DFT results

Q: What does r2SCAN+rVV10 give for a (010) slab of NaSi2N3 (space group Cmc21)?
A: The E_surf is 2.05 J/m^2.

Task: estimate the r2SCAN result for a (100) slab of Ca4As2S (space group I-42d) (remark: may be polar).
Answer: E_surf 1.00 J/m^2

Task: estimate the r2SCAN result for a (113) slab of HfPdAl (space group Amm2).
Answer: E_surf 1.95 J/m^2

Q: What does r2SCAN give for the (100) surface of Ag2HgTeBr2 (space group Cmc21)?
A: The E_surf is 0.12 J/m^2.

Task: estimate the r2SCAN result for the (130) surface of TiRuO4 (space group Cmmm).
Answer: E_surf 1.19 J/m^2

Q: What does r2SCAN give for a (10-10) slab of Sr3IrN3 (space group P63/m)?
A: The E_surf is 0.70 J/m^2.

Task: estimate the r2SCAN result for a (001) slab of Li2SrSiS4 (space group I-42m).
Answer: E_surf 0.60 J/m^2

Q: What does r2SCAN give for a (100) slab of Sc4PdZn3 (space group Im-3m)?
A: The E_surf is 1.64 J/m^2.

Q: What does r2SCAN give for the (111) surface of MgRh2Sn (space group Fm-3m)?
A: The E_surf is 1.61 J/m^2.

Task: estimate the r2SCAN result for a (0001) slab of Y2NiOs3 (space group P63/mmc) (without spin polarization).
Answer: E_surf 1.77 J/m^2

Task: estimate the r2SCAN result for the (100) surface of Co3CuN (space group Pm-3m).
Answer: E_surf 2.02 J/m^2

Task: estimate the r2SCAN result for a (211) slab of half-Heusler LiCdP (space group F-43m).
Answer: E_surf 0.81 J/m^2

Q: What does r2SCAN give for a (10-10) slab of 0D cesium antimony iodide?
A: The E_surf is 0.06 J/m^2.

Task: estimate the r2SCAN+rVV10 result for a (100) slab of orthorhombic magnesium germanium nitride (space group Pna21).
Answer: E_surf 2.02 J/m^2

Task: estimate the r2SCAN result for a (11-23) slab of KZnP (space group P63/mmc).
Answer: E_surf 0.55 J/m^2

Q: What does r2SCAN+rVV10 give for a (311) slab of BaSeF (space group Cmce)?
A: The E_surf is 0.50 J/m^2.

Task: estimate the r2SCAN result for a (001) slab of ordered Ba0.5Sr0.5S (space group P4/mmm).
Answer: E_surf 0.39 J/m^2

Q: What does r2SCAN+rVV10 give for a (001) slab of C4H4N2 (space group Pnnm)?
A: The E_surf is 0.20 J/m^2.

Task: estimate the r2SCAN result for the (20-21) surface of MoRu7 (space group P-6m2).
Answer: E_surf 3.13 J/m^2

Q: What does r2SCAN give for a (010) slab of ZrSnO4 (space group Cmmm)?
A: The E_surf is 1.31 J/m^2.

Task: estimate the PBEsol result for a (101) slab of Ti2NbSi (space group P42/n).
Answer: E_surf 2.32 J/m^2

Task: estimate the r2SCAN result for a (101) slab of Tb2Rh3Ga5 (space group Ibam).
Answer: E_surf 1.33 J/m^2

Task: estimate the r2SCAN+rVV10 result for a (012) slab of Sm4InS2 (space group Cmcm).
Answer: E_surf 1.16 J/m^2

Q: What does r2SCAN+rVV10 give for a (102) slab of chalcopyrite cadmium germanium phosphide (space group I-42d)?
A: The E_surf is 0.88 J/m^2.